Computed values

Crystal  Symmetry  Method  Work function [eV]
Ti$_{10}$GaSb$_{6}$(0001)  P$\bar{3}$1m  r2SCAN  3.49